At the HSE06 (partly with r²SCAN force constants) + T-matrix and Boltzmann transport level, Si on Al's site in wurtzite AlN [P63mc] (charge +1, no free-carrier scattering, 1e20 defects/cm³) (remark: the same calculation in r2SCAN missed its lab check on dopants that give free carriers; the defect's scattering is probably a little low) shows a mean phonon-defect scattering rate from the force-constant change alone (2 THz) of 0.023 ns⁻¹, a mean phonon-defect scattering rate from the force-constant change alone (3 THz) of 0.14 ns⁻¹, a mean phonon-defect scattering rate from the force-constant change alone (4 THz) of 0.51 ns⁻¹, a mean phonon-defect scattering rate from the force-constant change alone (6 THz) of 3.7 ns⁻¹, a mean phonon-defect scattering rate from the force-constant change alone (8 THz) of 23 ns⁻¹ and a mean phonon-defect scattering rate from the force-constant change alone (12 THz) of 23 ns⁻¹. According to r²SCAN + T-matrix and Boltzmann transport, Bi(P) in indium(III) phosphide (InP) (N_defect = 1E+20 cm-3, zero defect charge) (remark: this method missed its lab check) has a mean phonon-defect scattering rate from the force-constant change alone (0.5 THz) of 0.013 ns⁻¹, a mean phonon-defect scattering rate from the force-constant change alone (1 THz) of 0.41 ns⁻¹, a mean phonon-defect scattering rate from the force-constant change alone (1.5 THz) of 24 ns⁻¹, a mean phonon-defect scattering rate from the force-constant change alone (2 THz) of 47 ns⁻¹ and a mean phonon-defect scattering rate from the force-constant change alone (3 THz) of 29 ns⁻¹.